First-principles data

Within HSE06, a Pd_Cu center (site 3 of 3) in Sr2Cu4AlGe3 (C222, orthorhombic) (on 1 of 12 sublattice sites) is found to have a density of electronic states g(E) within roughly 0.4 eV on either side of the Fermi level of 0.353 states/eV per atom. A Mg_Nb center in Cr3Si-type Nb3Si (on 1 of 24 sublattice sites) was studied in HISS, where its density of electronic states g(E) within roughly 0.4 eV on either side of the Fermi level equals 0.640 states/eV per atom. A Ca_Ba center in LiBa2RuO6 (Fm-3m, cubic) (on 1 of 8 sublattice sites) was studied in BLYP, where its density of electronic states g(E) within roughly 0.4 eV on either side of the Fermi level equals 0.539 states/eV per atom, its total spin magnetic moment of the cell equals 0.001 Bohr magnetons and its max. atomic spin moment m_s equals 0.000 Bohr magnetons. Within HSE06, Hf substituting for Zr (8-fold site) in Co2Zr3Si4 (C2/m) (16.7% Hf) is found to have a density of electronic states g(E) within roughly 0.4 eV on either side of the Fermi level of 0.393 states/eV per atom. Within mTASK, a Ge_As center in In4NPAs2 (P-42m, tetragonal) (on 1 of 8 sublattice sites) is found to have a density of electronic states g(E) within roughly 0.4 eV on either side of the Fermi level of 0.125 states/eV per atom. ZrNi6Si6 (P6/mmm) was studied in LDA (remark: doubtful: the average over energy may be far from the value at the Fermi level itself, and can even change the other way), where its density of electronic states g(E) within roughly 0.4 eV on either side of the Fermi level equals 0.562 states/eV per atom. Within HSEsol, an Ir_Co center (6-fold site) in Hf4Co7Ge6 (Im-3m, cubic) (on 1 of 14 sublattice sites) is found to have a density of electronic states g(E) within roughly 0.4 eV on either side of the Fermi level of 0.339 states/eV per atom. A Hf_La center (site 2 of 5) in MgLa12In3 (P4/mmm, tetragonal) (8.33% Hf doping) was studied in PBEsol, where its density of electronic states g(E) within roughly 0.4 eV on either side of the Fermi level equals 1.261 states/eV per atom. Ta2Mo2S3Se5 (P3m1, trigonal) was studied in r2SCAN+SOC, where its density of electronic states g(E) within roughly 0.4 eV on either side of the Fermi level equals 0.350 states/eV per atom. Ba2MgCu3Sb4 (C222, orthorhombic) was studied in r²SCAN, where its density of electronic states g(E) within roughly 0.4 eV on either side of the Fermi level equals 0.134 states/eV per atom. A neutral Ag vacancy (site 3 of 4) in Ag4Al3 (P1) (28-atom cell) was studied in LDA, where its density of electronic states g(E) within roughly 0.4 eV on either side of the Fermi level equals 0.309 states/eV per atom. A Pd_i× center in PdAgF4 (P21/c, monoclinic) (24-atom simulation cell) was studied in HSE03 (remark: doubtful: the average over energy may be far from the value at the Fermi level itself, and can even change the other way), where its density of electronic states g(E) within roughly 0.4 eV on either side of the Fermi level equals 0.187 states/eV per atom.